Simulation summary

r²SCAN gives orthorhombic AgNbO$_{4}$ in Immm an energy of formation of -1.47 eV/atom.